Computed values

CdPbS2 (space group P4/mmm)
functional: HSEsol
cell volume per atom: 22.7 Å³/atom